the reaction SiClI2* → SiI2* + Cl* on Si-terminated C54-TiSi2(111) by rev-vdW-DF2 (remark: this method missed its lab check) -> activation barrier from the adsorbed reactant 0.24 eV
the reaction WF* → W* + F* on Si-terminated tetragonal WSi2(112) by RPBE//rev-vdW-DF2 -> activation barrier from the adsorbed reactant 1.16 eV
loss of one N atom from adsorbed NBN to the Ru(10-15) surface, leaving BN* and N* by RPBE//rev-vdW-DF2 (remark: the barrier may be too low, as DFT didn't follow the whole path) -> activation barrier from the adsorbed reactant 1.06 eV
reaction Ir(chd)* → Ir* + chd* on Ir(111), chd: 1,3-cyclohexadiene by RPBE//rev-vdW-DF2 (remark: DFT didn't follow the whole path) -> activation barrier from the adsorbed reactant 1.94 eV
reaction Ru(CH3C(O)CC(CH3)O)(acac)(CO)2* → Ru(acac)(CO)2* + CH3C(O)CC(CH3)O* on Al-terminated RuAl(100), acac: acetylacetonate by RPBE//rev-vdW-DF2 (remark: a bond is so stretched that an adsorbate may be little more than its pieces; the barrier may be too low, as DFT didn't follow the whole path) -> activation barrier from the adsorbed reactant 0.51 eV
elementary step *MoH → *Mo + *H on the Si-terminated tetragonal MoSi<sub>2</sub>(112) surface by rev-vdW-DF2 (remark: this method missed its lab check; the barrier may be too low, as DFT didn't follow the whole path) -> activation barrier from the adsorbed reactant 0.69 eV
AlH(CH<sub>2</sub>CHCH<sub>2</sub>)* → Al(CH<sub>2</sub>CHCH<sub>2</sub>)* + H* on Al/Ir-terminated IrAl(110) by RPBE//rev-vdW-DF2 -> activation barrier from the adsorbed reactant 0.16 eV
SiN_ads → N_ads + Si_ads on Al<sub>3</sub>Sc(111), Al/Sc-terminated by r2SCAN+rVV10//rev-vdW-DF2 (remark: the same calculation in rev-vdW-DF2 missed its lab check) -> activation barrier from the adsorbed reactant 0.90 eV
reaction AlF* → Al* + F* on Al-terminated γ-TiAl(110) by r2SCAN+rVV10//rev-vdW-DF2 (remark: the same calculation in rev-vdW-DF2 missed its lab check; the saddle has no imaginary mode on a rigid slab; the energy of spin polarization is rev-vdW-DF2's; the slab's lower magnetic state isn't used) -> activation barrier from the adsorbed reactant 1.05 eV, energy of the transition state relative to the gas-phase reactant -1.57 eV
loss of one H atom from adsorbed CH<sub>3</sub>CH(CH<sub>3</sub>)NH<sub>2</sub> to the Rh(111) surface, leaving CH<sub>3</sub>C(CH<sub>3</sub>)NH<sub>2</sub>* and H* by optB88-vdW//rev-vdW-DF2 (remark: the same calculation in rev-vdW-DF2 missed its lab check) -> activation barrier from the adsorbed reactant 0.89 eV, energy of the transition state relative to the gas-phase reactant -0.60 eV
the reaction Mo(NH)(OH)Cl* → Mo(OH)Cl* + NH* on Mo/N-terminated β-Mo2N(001) by RPBE//rev-vdW-DF2 (remark: a much lower path may exist) -> activation barrier from the adsorbed reactant 1.31 eV
elementary step cyclo[CCHCHCHCH]_ads → CHCHCHCHC_ads at the N/Ti-terminated TiN(100) surface by optB88-vdW//rev-vdW-DF2 (remark: the same calculation in rev-vdW-DF2 missed its lab check) -> activation barrier from the adsorbed reactant 1.90 eV